Calculated properties

Calculations on O on N's site next to Ti on Al's site in wurtzite AlN [P63mc] (charge -1, spin 3/2, about C1 symmetry, nucleus: Al with 4 N at 1.85 to 1.90 Å, 5.23 Å from the atom with the most spin) with PBEsol on HSE06 geometries (remark: the isotropic part lacks core polarization) yield an a_iso(²⁷Al) of 18.9 MHz and a b(²⁷Al) = (A∥ − A_iso)/2 of 0.72 MHz.